a-Ga-Zn-O (cation ratio Ga:Zn = 5:1), O atom (bonded to 3 Ga; 3.29 Å from the defect) at interstitial H (charge +1; as a hydroxyl; nearest metals Ga at 2.3 Å, Ga at 2.4 Å, Ga at 2.5 Å, Ga at 2.6 Å and Ga at 3.4 Å) by HSE06 on r2SCAN geometries (remark: such values missed their lab check; a learned potential made the glass; includes a lasting rearrangement of the glass) => nuclear quadrupole coupling constant C_Q of ¹⁷O 6.86 MHz
a-Ga-Zn-O (cation ratio Ga:Zn = 1:1), O atom (bonded to 1 Ga and 3 Zn; to 1 Ga and 2 Zn without the defect; 2.97 Å from the defect) at interstitial H (charge -1; as H on metal; nearest metals Zn at 1.6 Å, Zn at 1.8 Å, Ga at 3.1 Å, Ga at 3.2 Å and Zn at 3.3 Å) by r2SCAN (remark: such values missed their lab check; a learned potential made the glass; usually not the lowest form at this charge) => nuclear quadrupole coupling constant C_Q of ¹⁷O 3.41 MHz, electric-field-gradient (EFG) asymmetry η 0.46
amorphous indium gallium zinc oxide with an atomic ratio of In:Ga:Zn = 2:3:1, O atom (bonded to 1 In and 2 Ga; 2.75 Å from the defect) at an O vacancy (charge +2; the missing O was bonded to 2 In and 2 Ga; nearest metals Ga at 2.4 Å, In at 2.5 Å, Ga at 2.6 Å, In at 2.9 Å and In at 3.6 Å) by r2SCAN (remark: such values missed their lab check; a learned potential made the glass) => nuclear quadrupole coupling constant C_Q of ¹⁷O 4.03 MHz, electric-field-gradient (EFG) asymmetry η 0.54
a-In-Zn-O (cation ratio In:Zn = 5:1), O atom (bonded to 3 In; 3.87 Å from the defect) at an O vacancy holding two H (charge 0; as two H on metals; the missing O was bonded to 2 In and 1 Zn; nearest metals Zn at 1.9 Å, In at 2.2 Å, In at 2.4 Å, Zn at 3.2 Å and In at 3.4 Å) by HSE06 on r2SCAN geometries (remark: such values missed their lab check; a learned potential made the glass; the structure isn't a minimum in HSE06) => nuclear quadrupole coupling constant C_Q of ¹⁷O 3.19 MHz
a-In-Ga-O (cation ratio In:Ga = 1:5), O atom (neighbours Ga at 1.85 Å (which has 5 O), Ga at 1.86 Å (3 O), Ga at 1.88 Å (5 O); 2.91 Å from the defect) at interstitial H (charge -1; as H on metal; nearest metals Ga at 1.5 Å, Ga at 2.2 Å, Ga at 2.6 Å, Ga at 3.2 Å and Ga at 3.3 Å) by r2SCAN (remark: such values missed their lab check; a learned potential made the glass; usually not the lowest form at this charge) => nuclear quadrupole coupling constant C_Q of ¹⁷O 5.27 MHz, electric-field-gradient (EFG) asymmetry η 0.11
amorphous indium gallium zinc oxide with an atomic ratio of In:Ga:Zn = 1:4:1, O atom (bonded to 2 In, 1 Ga and 1 Zn; 3.21 Å from the defect) at an O vacancy holding one H (charge +1; as H on metal; the missing O was bonded to 2 Ga and 1 Zn; nearest metals Zn at 1.6 Å, Ga at 1.7 Å, Ga at 3.1 Å, Ga at 3.1 Å and Ga at 3.3 Å) by r2SCAN (remark: such values missed their lab check; a learned potential made the glass) => nuclear quadrupole coupling constant C_Q of ¹⁷O 1.77 MHz, electric-field-gradient (EFG) asymmetry η 0.52
a-Ga-Zn-O (cation ratio Ga:Zn = 2:1), O atom (bonded to 2 Ga at 1.80 to 1.81 Å), quenched, defect-free, sample ID 3 by HSE06 on r2SCAN geometries (remark: such values missed their lab check; a learned potential made the glass) => nuclear quadrupole coupling constant C_Q of ¹⁷O -6.78 MHz
amorphous indium gallium zinc oxide with an atomic ratio of In:Ga:Zn = 4:1:1, O atom (bonded to 3 In; 3.33 Å from the defect) at an O vacancy holding one H (charge -1; as H on metal; the missing O was bonded to 4 In; nearest metals In at 1.8 Å, In at 2.1 Å, In at 2.5 Å, In at 2.5 Å and Ga at 3.4 Å) by LAK on r2SCAN geometries (remark: such values missed their lab check; a learned potential made the glass; it may ionize in a larger cell; metals trap two of the electrons, and in HSE06 such forms are almost never as stable as charge +1) => nuclear quadrupole coupling constant C_Q of ¹⁷O 4.99 MHz
amorphous In-Ga-Zn oxide (In:Ga:Zn = 2:1:3), O atom (bonded to 1 Ga and 2 Zn; 3.11 Å from the defect) at an O vacancy holding one H (charge -1; as H on metal; the missing O was bonded to 2 In, 1 Ga and 1 Zn; nearest metals In at 1.8 Å, In at 2.2 Å, Ga at 2.4 Å, Zn at 2.8 Å and Zn at 3.4 Å) by LAK on r2SCAN geometries (remark: such values missed their lab check; a learned potential made the glass; it may ionize in a larger cell; metals trap two of the electrons, and in HSE06 such forms are almost never as stable as charge +1; includes a lasting rearrangement of the glass) => nuclear quadrupole coupling constant C_Q of ¹⁷O 3.02 MHz
amorphous indium gallium zinc oxide with an atomic ratio of In:Ga:Zn = 3:2:1, O atom (bonded to 2 In and 2 Ga; 2.80 Å from the defect) at interstitial H (charge -1; as a hydroxyl; nearest metals Ga at 2.5 Å, Ga at 2.6 Å, Ga at 2.6 Å, In at 2.8 Å and In at 2.8 Å) by HSE06 on r2SCAN geometries (remark: such values missed their lab check; a learned potential made the glass; it may ionize in a larger cell; metals trap two of the electrons, and in HSE06 such forms are almost never as stable as charge +1; includes a lasting rearrangement of the glass) => nuclear quadrupole coupling constant C_Q of ¹⁷O -2.34 MHz
a-In-Ga-O (cation ratio In:Ga = 2:1), O atom (bonded to 1 In and 2 Ga; 2.73 Å from the defect) at an O vacancy with one H 4.4 Å away (charge +1; as H on metal; the missing O was bonded to 1 In and 2 Ga; the metals nearest to the vacant site are Ga at 2.1 Å, Ga at 2.5 Å, In at 2.7 Å, In at 3.1 Å and Ga at 3.2 Å) by LAK on r2SCAN geometries (remark: such values missed their lab check; a learned potential made the glass) => nuclear quadrupole coupling constant C_Q of ¹⁷O 4.26 MHz
amorphous indium gallium zinc oxide with an atomic ratio of In:Ga:Zn = 1:1:2, O atom (bonded to 2 In, 1 Ga and 1 Zn; 2.94 Å from the defect) at an O vacancy (charge +2; the missing O was bonded to 1 Ga and 3 Zn; nearest metals Zn at 2.2 Å, Zn at 2.3 Å, Zn at 2.3 Å, Ga at 2.7 Å and Zn at 3.2 Å) by r2SCAN (remark: such values missed their lab check; a learned potential made the glass) => nuclear quadrupole coupling constant C_Q of ¹⁷O -3.34 MHz, electric-field-gradient (EFG) asymmetry η 0.64
amorphous In-Ga oxide (In:Ga = 1:2), O atom (neighbours Ga at 1.83 Å (which has 4 O), Ga at 1.85 Å (4 O), In at 2.53 Å (6 O); 2.79 Å from the defect) at an O vacancy (charge +2; the missing O was bonded to 1 In and 3 Ga; nearest metals Ga at 1.8 Å, Ga at 2.3 Å, In at 2.8 Å, Ga at 3.2 Å and Ga at 3.5 Å) by HSE06 on r2SCAN geometries (remark: such values missed their lab check; a learned potential made the glass) => nuclear quadrupole coupling constant C_Q of ¹⁷O 5.22 MHz, electric-field-gradient (EFG) asymmetry η 0.40
amorphous indium gallium zinc oxide with an atomic ratio of In:Ga:Zn = 3:1:2, O atom (bonded to 3 In and 1 Zn; 2.65 Å from the defect) at an O vacancy (charge +2; the missing O was bonded to 2 In and 1 Zn; nearest metals Zn at 2.2 Å, In at 2.3 Å, In at 2.4 Å, Zn at 2.7 Å and In at 3.0 Å) by LAK on r2SCAN geometries (remark: such values missed their lab check; a learned potential made the glass; includes a lasting rearrangement of the glass) => nuclear quadrupole coupling constant C_Q of ¹⁷O 3.08 MHz
a-InGaZnO4 (low density, 5.24 g/cc), O atom (bonded to 2 Ga and 2 Zn; 2.49 Å from the defect) at an O vacancy (charge 0; the missing O was bonded to 2 Ga and 1 Zn; nearest metals Ga at 1.3 Å, Ga at 1.5 Å, Zn at 3.1 Å, Ga at 3.9 Å and In at 3.9 Å) by HSE06 on r2SCAN geometries (remark: such values missed their lab check; a learned potential made the glass) => nuclear quadrupole coupling constant C_Q of ¹⁷O -3.10 MHz
a-In-Zn-O (cation ratio In:Zn = 2:1), O atom (bonded to 3 In and 1 Zn; 3.20 Å from the defect) at an O vacancy holding two H (charge 0; as two H on metals; the missing O was bonded to 2 In and 2 Zn; nearest metals Zn at 2.1 Å, In at 2.3 Å, In at 2.5 Å, In at 3.0 Å and Zn at 3.3 Å) by LAK on r2SCAN geometries (remark: such values missed their lab check; a learned potential made the glass; includes a lasting rearrangement of the glass) => nuclear quadrupole coupling constant C_Q of ¹⁷O 2.62 MHz
amorphous In-Ga-Zn oxide (In:Ga:Zn = 10:1:1), O atom (bonded to 2 In and 1 Ga; 2.64 Å from the defect) at interstitial H (charge -1; as H on metal; nearest metals Ga at 1.6 Å, In at 2.9 Å, In at 3.1 Å, Zn at 3.2 Å and In at 3.3 Å) by LAK on r2SCAN geometries (remark: such values missed their lab check; a learned potential made the glass; the structure isn't a minimum in HSE06; usually not the lowest form at this charge) => nuclear quadrupole coupling constant C_Q of ¹⁷O 2.88 MHz
a-In-Ga-O (cation ratio In:Ga = 1:1), O atom (bonded to 2 In and 2 Ga; 3.03 Å from the defect) at an O vacancy (charge +2; the missing O was bonded to 3 Ga; nearest metals Ga at 2.2 Å, Ga at 2.2 Å, Ga at 2.8 Å, Ga at 2.9 Å and Ga at 3.5 Å) by r2SCAN (remark: such values missed their lab check; a learned potential made the glass) => nuclear quadrupole coupling constant C_Q of ¹⁷O 3.28 MHz, electric-field-gradient (EFG) asymmetry η 0.68
am-Ga2O3, O atom (bonded to 3 Ga; 3.87 Å from the defect) at an O vacancy (charge +2; the missing O was bonded to 3 Ga; nearest metals Ga at 2.1 Å, Ga at 2.2 Å, Ga at 3.0 Å, Ga at 3.1 Å and Ga at 3.3 Å) by r2SCAN (remark: such values missed their lab check; a learned potential made the glass) => nuclear quadrupole coupling constant C_Q of ¹⁷O 5.84 MHz, electric-field-gradient (EFG) asymmetry η 0.58
a-In-Zn-O (cation ratio In:Zn = 1:1), O atom (bonded to 1 In and 3 Zn at 2.04 to 2.14 Å), quenched, defect-free, sample ID 6 by r2SCAN (remark: such values missed their lab check; a learned potential made the glass) => nuclear quadrupole coupling constant C_Q of ¹⁷O -2.53 MHz, electric-field-gradient (EFG) asymmetry η 0.75
a-In-Ga-O (cation ratio In:Ga = 3:1), O atom (bonded to 4 In; 3.04 Å from the defect) at an O vacancy (charge 0; the missing O was bonded to 4 In; nearest metals In at 1.5 Å, In at 2.2 Å, In at 2.2 Å, In at 2.5 Å and In at 3.7 Å) by r2SCAN (remark: such values missed their lab check; a learned potential made the glass) => nuclear quadrupole coupling constant C_Q of ¹⁷O -1.99 MHz, electric-field-gradient (EFG) asymmetry η 0.69